CuNpTe2 [P21/c]; r²SCAN with independent particles and HSE06's gap; spread of the absorption onset energy E_onset between polarisations 0.32 eV; high-frequency dielectric constant ε_∞ in the independent-particle approximation 12.76; maximum theoretical power conversion efficiency (PCE) of a solar absorber layer 30 nm thick 14.8 %; optical absorption coefficient α at 589 nm 20.72 per μm